First-principles data

AuK$_{2}$Br$_{4}$ (P4/mmm, tetragonal) by DFT-PBEsol → density of states within about 0.4 eV of the Fermi level 0.294 states/eV per atom
RbAuS2 (P4/mbm), (100) surface, 15.3 Å film by PET-OMat-S (machine-learned potential) → surface energy 0.1 J/m2
AuYO (P4/nmm, tetragonal), Zr substitutional on Y (ZrY), on 1 of 8 sublattice sites by N12 → substitution energy 0.7 eV
Ti$_{2}$Hf$_{3}$S$_{4}$Se$_{6}$, 2D form by DFT-r2SCAN → electron affinity 5.4 eV
Ag$_{8}$Y (I4/mmm, tetragonal) by DFT-HSE06 (remark: doubtful: it includes the strain energy of another functional's geometry) → formation energy -0.1 eV/atom
Hf3N2 (R-3c) by DFT-r2SCAN → density of states within about 0.2 eV of the Fermi level 0.353 states/eV per atom
TlLiSe$_{2}$ (I$\bar{4}$2d, tetragonal), (110) facet, t$_{film}$ = 4.2 Å by DFT-PBEsol → ionization energy 5.8 eV
Co$_{2}$CaSb$_{2}$ (I4/mmm, tetragonal) by DFT-r2SCAN → formation energy -0.3 eV/atom
Ta3MoGa2C2 (P3m1), Ge substituting for Ga (next to 6 Ga and 6 Ta), 1 in 8 by DFT-r2SCAN → lattice constant a 3.127 Å, lattice constant c 13.18 Å, mean distance from the doped site to its 12 nearest neighbours 2.949 Å, change in volume per atom -0.095 %
In$_{3}$Ni$_{2}$ (P$\bar{3}$m1, trigonal) by LAK → density of states within about 0.4 eV of the Fermi level 0.336 states/eV per atom
Zn4SeTe3 (P3m1), neutral Te-on-Se antisite, 32-atom cell by DFT-r2SCAN → mean outward shift of the defect site's first shell of neighbours 0.118 Å, largest shift of a host atom 0.158 Å
double perovskite TiNiLa$_{2}$O$_{6}$, (010) facet, t$_{film}$ = 5.5 Å by WC → ionization energy 4.3 eV
6H-PbI2 (P3m1), sheet, 2 layers by DFT (LDA) → ionization energy 6.5 eV
Ga$_{3}$Cs$_{2}$ (I4/mmm, tetragonal) by DFT-PBEsol → formation energy -0.2 eV/atom
ScAu2Si (Cmcm), (001) surface, 3.5 Å film by DFT-HSE06 → work function 4.5 eV
Al$_{4}$RuSc$_{5}$ (P4/mmm, tetragonal), (110) facet, t$_{film}$ = 9.3 Å by optPBE-vdW → work function 3.9 eV
Pt$_{4}$Yb$_{3}$ (R$\bar{3}$, rhombohedral), Au substitutional on Pt (AuPt) (site 1 of 3), on 1 of 16 sublattice sites by SCAN+rVV10 → density of states within about 0.4 eV of the Fermi level 0.478 states/eV per atom
Cu$_{2}$Ni$_{3}$Co (P3m1, trigonal), (11$\bar{2}$0) facet, t$_{film}$ = 4.9 Å by DFT-PBEsol → net magnetic moment 0.6 μB/atom
NiLi$_{2}$O$_{2}$ (P$\bar{3}$m1, trigonal), (0001) facet, t$_{film}$ = 9.9 Å by WC (remark: doubtful: it includes the strain energy of another functional's geometry) → surface energy 0.4 J/m2
AlGaBAs$_{3}$ (Cm, monoclinic), (010) facet, t$_{film}$ = 7.5 Å by HLE17 → electron affinity 5.0 eV
CoRu (P3m1, trigonal) by DFT-PBEsol → lattice constant a 2.617 Å, lattice constant c 20.17 Å
PtMg$_{2}$Sr (R3m, rhombohedral), In substitutional on Mg (InMg) (site 2 of 2), with 25% indium by rev-vdW-DF2 → density of states within about 0.4 eV of the Fermi level 0.523 states/eV per atom
Nb6Mo5Ru (Immm), (001) surface, 6.8 Å film by DFT-r2SCAN → density of states within about 0.2 eV of the Fermi level 1.152 states/eV per atom
MgLa2Y (I-4m2), (100) surface, 9.9 Å film by DFT-PBEsol → density of states within about 0.2 eV of the Fermi level 1.595 states/eV per atom